DFT results

## aqueous Si–N cleavage of the Si(NH₂)F₂-NHSiH₃ cluster model of SiN_x with water as the reactant and NH₃ as the promoter, with 3 extra explicit water molecules and 1 M etchant, via an associative route
ωB97M-V/SMD//B3LYP-D4 results
remark: this method missed its lab check
Gibbs energy of the third intermediate relative to the separated reactants (adduct, 25 °C): -0.5 kJ/mol
Gibbs energy of the fourth intermediate relative to the separated reactants (adduct, 25 °C): -6.0 kJ/mol
Gibbs energy of the fifth intermediate relative to the separated reactants (adduct, 25 °C): -32.9 kJ/mol
Gibbs energy of the sixth transition state relative to the separated reactants (Si-N breaks, 25 °C): -16.1 kJ/mol
Gibbs energy of the product complex relative to the separated reactants (25 °C): -46.6 kJ/mol

## the aqueous cleavage of the Si-N bond of Si(NH2)2-NH in the ring Si(NH2)2NH(SiH2NH)3 (a cluster model of silicon nitride) by HF with H3O⁺, 3 further explicit waters, etchant at 1 mol/L, its parts already together, associative path
r2SCAN-D4/SMD//B3LYP-D4 results
remark: this method missed its lab check
Gibbs energy of the third intermediate relative to the separated reactants (adduct, 25 °C): -76.6 kJ/mol
Gibbs energy of the fourth transition state relative to the separated reactants (Si-F forms, 25 °C): -40.3 kJ/mol
Gibbs energy of the fourth intermediate relative to the separated reactants (adduct, 25 °C): -122.8 kJ/mol
Gibbs energy of the fifth transition state relative to the separated reactants (Si-N breaks, 25 °C): -81.9 kJ/mol
Gibbs energy of the product complex relative to the separated reactants (25 °C): -139.7 kJ/mol

## gallium silicate model compound SiF₃-OGa(OH)₂(H₂O) undergoing Si–O cleavage by OH⁻ in aqueous medium, with 3 extra explicit water molecules and 1 M etchant, via an associative route
ωB97M-V/SMD//B3LYP-D4 results
remark: this method missed its lab check; includes the metal's uptake of water; the metal may hold too few waters; forms with a further bridge, which can be much lower, were left out
Gibbs energy of the third intermediate relative to the separated reactants (adduct, 25 °C): -70.5 kJ/mol
Gibbs energy of the product complex relative to the separated reactants (25 °C): -70.6 kJ/mol

## cleavage of the Si–N bond of the silicon nitride cluster model Si(NH₂)₂(OH)-NHSiH₃ by H₃PO₄ in aqueous solution, with 6 extra explicit water molecules and 1 M etchant, via an associative route
r2SCAN-D4/SMD//B3LYP-D4 results
remark: this method missed its lab check
Gibbs energy of the third intermediate relative to the separated reactants (adduct, 25 °C): -41.9 kJ/mol
Gibbs energy of the fourth transition state relative to the separated reactants (H transfer, 25 °C): -43.0 kJ/mol
Gibbs energy of the fourth intermediate relative to the separated reactants (adduct, 25 °C): -41.3 kJ/mol
Gibbs energy of the fifth transition state relative to the separated reactants (2 H transfers, 25 °C): -41.0 kJ/mol
Gibbs energy of the fifth intermediate relative to the separated reactants (adduct, 25 °C): -72.2 kJ/mol
Gibbs energy of the sixth transition state relative to the separated reactants (Si-N breaks, 25 °C): -53.0 kJ/mol

## splitting of the Si–N linkage of Si(OSiH₃)(NH₂)₂-NHSiH₃ (a molecular model of silicon oxynitride) by the H₂F₃⁻ anion in aqueous media, with 3 extra explicit water molecules and 1 M etchant, via an associative route
ωB97M-V/C-PCM//B3LYP-D4 results
remark: this method missed its lab check
Gibbs energy of the third intermediate relative to the separated reactants (adduct, 25 °C): -65.2 kJ/mol
Gibbs energy of the fourth intermediate relative to the separated reactants (adduct, 25 °C): -22.6 kJ/mol
Gibbs energy of the fifth transition state relative to the separated reactants (H transfer, 25 °C): -16.4 kJ/mol
Gibbs energy of the fifth intermediate relative to the separated reactants (adduct, 25 °C): -18.2 kJ/mol
Gibbs energy of the sixth transition state relative to the separated reactants (Si-N breaks, 25 °C): -10.9 kJ/mol
Gibbs energy of the product complex relative to the separated reactants (25 °C): -89.7 kJ/mol

## the aqueous cleavage of the Si-N bond of SiF3-N(SiH3)2 (a cluster model of silicon nitride) by HF2⁻, 2 further explicit waters, etchant at 1 mol/L, associative path
PBE0-D3(BJ)/SMD//B3LYP-D4 results
remark: this method missed its lab check
Gibbs energy of the third intermediate relative to the separated reactants (adduct, 25 °C): -52.3 kJ/mol
Gibbs energy of the fourth transition state relative to the separated reactants (Si-N breaks, 25 °C): -42.7 kJ/mol
Gibbs energy of the product complex relative to the separated reactants (25 °C): -61.2 kJ/mol